Within r²SCAN, Ti4NbIn3 (I4/mmm) is found to have a cell volume per atom of 18 Å³ per atom.
Hf4FeN2 (Cmcm) was studied in r²SCAN, where its cell volume per atom equals 14 Å³ per atom.